crystal & system & theory & remark & energy change from the bare film (per pair of charges put on the faces, taking up H2O, negative if favorable) [eV] \\
\hline
freestanding (001)-oriented ZrO2 thin film 12 cation layers thick, cut from the ferroelectric orthorhombic Pca2_1 phase & polar axis c, with 1 × (OH⁻ added on the positive face and H⁺ added on the negative face) per 27 Å² cell & r2SCAN+rVV10 & not checked against measurements; rough, as the bare film leaves this phase & -2.065 \\